Computed values

2H-tungsten diselenide in P6_3/mmc, -1% biaxial strain in the (0001) plane by PBE+D3(BJ) → electron effective mass 0.42 electron masses
bismuth scandate in R3c, -1% biaxial strain in the (0001) plane by LDA+SOC → electron effective mass 0.83 electron masses
cubic lithium antimonide, -2.4% biaxial strain in the (111) plane by PBEsol → electron effective mass 0.37 electron masses
ZnCd2MgO4 in Pm, +1.6% biaxial strain in the (100) plane by PBE+D4 → electron effective mass 0.15 electron masses
InSc2N3 in P-3m1, +2% uniaxial strain along [0001] by PBEsol → electron effective mass 0.48 electron masses
Lu3GaO6 in R3, on the lattice of GaSc3O6 by r2SCAN → electron effective mass 0.41 electron masses
silver thiophosphate in Pmn2_1, +3.6% biaxial strain in the (001) plane, other dimensions held by LDA → electron effective mass 0.19 electron masses
Zn5SSe3Te in Imm2, +3% biaxial strain in the (001) plane, other dimensions held by PBEsol → electron effective mass 0.08 electron masses
Mo2W2SeTe7 in P3m1, -2% biaxial strain in the (0001) plane by rev-vdW-DF2 → electron effective mass 0.50 electron masses
WMoO6 in P21, -3% biaxial strain in the (001) plane by PBEsol (remark: doubtful) → electron effective mass 0.33 electron masses
MgSnS2 in P4mm by PBEsol → electron effective mass 0.35 electron masses
cubic strontium zirconate by LAK → electron effective mass 0.53 electron masses
BAlN2 in C2 by PBEsol → electron effective mass 0.89 electron masses
SnC2Si9 in P3, -1% biaxial strain in the (0001) plane by GFN1-xTB (tight binding) → electron effective mass 0.52 electron masses
CsLiCrO4 in F-43m, -3% biaxial strain in the (111) plane by PBE → electron effective mass 3.49 electron masses
SnGeO3 in C2/m, -1.5% biaxial strain in the (001) plane by vdW-DF-cx (remark: doubtful) → electron effective mass 0.45 electron masses
ottemannite tin sesquisulfide in Pnma by PBE (remark: doubtful) → electron effective mass 0.51 electron masses
Cd3ZnS2Se2 in Pm, +1.2% biaxial strain in the (001) plane by PBEsol → electron effective mass 0.09 electron masses
In2Sc3N5 in R-3m, -3% biaxial strain in the (0001) plane by PBEsol → electron effective mass 0.54 electron masses
SrLa2HfO6 in P21/c, +1.2% shear strain between [001] and [010] by LDA (remark: doubtful) → electron effective mass 1.99 electron masses
scandium aluminate in C2/c by PBE → electron effective mass 2.36 electron masses
Rb2PbGeO4 in C2, on the lattice of Cs2PbGeO4 by mBJ (remark: doubtful) → electron effective mass 2.12 electron masses
Ge3N4 in Fd-3m, on the lattice of Si3N4 by PBE+D3 → electron effective mass 0.36 electron masses
Mg2CdCaSe4 in Cm, +2% biaxial strain in the (001) plane by PBEsol → electron effective mass 0.18 electron masses
TiZrBa2O6 in P4/mmm by PBE → electron effective mass 0.63 electron masses
WCd2ZnN4 in Pc, +0.75% biaxial strain in the (001) plane by PBEsol → electron effective mass 0.74 electron masses
HfSiC2 in P6_3mc by PBE → electron effective mass 0.53 electron masses
AlGaO3 in R3 by r2SCAN → electron effective mass 0.35 electron masses
HZO in Pc, -1.6% biaxial strain in the (001) plane by PBEsol (remark: doubtful) → electron effective mass 1.35 electron masses
GaC2N in P2221 by rSCAN → electron effective mass 0.61 electron masses
Co2TiZrSb2 in P-4m2 by r2SCAN+rVV10 (remark: doubtful) → electron effective mass 1.73 electron masses
zinc pyroarsenate in C2/m, +1.2% biaxial strain in the (010) plane by PBE → electron effective mass 0.27 electron masses